Calculated properties

crystal; space group; case; functional; remark; result
SrWN3; P21/c; (010) surface; r2SCAN+rVV10; may be polar; surface energy 0.9 J/m²
Ba2V2O7; P-1; (010) surface; r²SCAN; -; surface energy 0.4 J/m²
LaAgZnAs₂; #156; -; HISS; -; "calculated band gap by HISS 0.92 eV; calculated excess of the least direct gap over the band gap by HISS 0.15 eV"
spinel CdRh₂O₄; -; -; PBEsol, with HSE06's band energies; -; "acoustic phonons' share of the electrons' resistance, to the nearest 5% 5 %; momentum relaxation time of electrons 42 fs; electron mobility from full matrix elements, along the best axis 110 cm²/(V s); size of the Seebeck coefficient with 10¹⁸ electrons per cm³, by that model 530 μV/K; electrons' density-of-states mass on HSE06's bands 1.97 mₑ; weighted electron mobility, the mobility times the density-of-states mass to the power 3/2 310 cm²/(V s)"